DFT results

With HISS, we obtain for Ba3Cu6Si2Ge in No. 12 a D(E) averaged from about 0.4 eV below to about 0.4 eV above EF of 0.286 states/eV per atom and a formation energy referenced to the R-3m phases of BaCu2Si and BaCu2Ge of 0.790 meV per atom.

With TM, we obtain for a V_Au⁰ center (next to 3 Ca, 1 Ga and 5 Mg) in Ca2Mg3Au2Ga intermetallic in No. 8 (48-atom supercell) a D(E) averaged from about 0.4 eV below to about 0.4 eV above EF of 0.494 states/eV per atom.

Calculations on a neutral Mo-on-Nb antisite in NbMo4Pt2Cu in P-4m2 (32-atom cell) with PBEsol yield a D(E) averaged from about 0.4 eV below to about 0.4 eV above EF of 0.742 states/eV per atom.

With HSE06, we obtain for Ag5Cu4 intermetallic in No. 139 a D(E) averaged from about 0.4 eV below to about 0.4 eV above EF of 0.249 states/eV per atom.

With PBEsol, we obtain for Au3In2Sb2 in P-1 a D(E) averaged from about 0.4 eV below to about 0.4 eV above EF of 0.372 states/eV per atom.

Calculations on a V_Cu⁰ center (next to 4 Au and 8 Cu) in AuCu4 intermetallic in No. 71 (35-atom supercell) with HSE06 yield a D(E) averaged from about 0.4 eV below to about 0.4 eV above EF of 0.229 states/eV per atom.

Calculations on ZrWSi (zirconium tungsten silicide) in No. 69 with PBEsol yield a D(E) averaged from about 0.4 eV below to about 0.4 eV above EF of 0.473 states/eV per atom.

Calculations on Zn substituting for Al in L12 TiAl3 in Pm-3m (1 in 24) with HSE06 yield a D(E) averaged from about 0.4 eV below to about 0.4 eV above EF of 0.423 states/eV per atom.

With r2SCAN+D3(BJ)-ATM, we obtain for an As_Si center in SrIrSi (strontium iridium silicide) in No. 198 (1/8 substitution) a D(E) averaged from about 0.4 eV below to about 0.4 eV above EF of 0.528 states/eV per atom.

Calculations on Cs2IrCl4Br2 in I4/mmm with LDA yield a D(E) averaged from about 0.4 eV below to about 0.4 eV above EF of 0.806 states/eV per atom, a spin polarisation in the vicinity of the Fermi level of -9.38 % and a maximum local spin moment of 0.301 μB.

Calculations on a neutral Ca vacancy (14-fold site) in Ca3Mg7Ag4 in C2/m (42-atom cell) with PBEsol yield a D(E) averaged from about 0.4 eV below to about 0.4 eV above EF of 0.525 states/eV per atom.

Calculations on a V_Ni⁰ center in CaPdNi2 intermetallic in No. 166 (36-atom supercell) with r2SCAN yield a D(E) averaged from about 0.4 eV below to about 0.4 eV above EF of 0.690 states/eV per atom, a spin polarisation in the vicinity of the Fermi level of -50.89 %, a total spin magnetic moment of the cell of 8.764 μB and a maximum local spin moment of 0.625 μB.

Calculations on a Cu_Rh center in L12 NbRh3 (8.33% Cu doping) with LDA yield a D(E) averaged from about 0.4 eV below to about 0.4 eV above EF of 0.653 states/eV per atom.

Calculations on a Sn_Si center in SrRhCoSi2 (strontium rhodium cobalt silicide) in No. 119 (1/10 substitution) with r2SCAN+rVV10 yield a D(E) averaged from about 0.4 eV below to about 0.4 eV above EF of 0.395 states/eV per atom.

Calculations on Pd substituting for Cu in MgPtCuIn in F-43m (1 in 8) with HSE06 yield a D(E) averaged from about 0.4 eV below to about 0.4 eV above EF of 0.268 states/eV per atom.

Calculations on a Pt_Ni center in Ba3Ni2O6 (barium nickel oxide) in No. 139 (1/8 substitution) with HSE06 yield a D(E) averaged from about 0.4 eV below to about 0.4 eV above EF of 0.210 states/eV per atom, a spin polarisation in the vicinity of the Fermi level of 53.65 %, a total spin magnetic moment of the cell of 10 μB and a maximum local spin moment of 1.460 μB.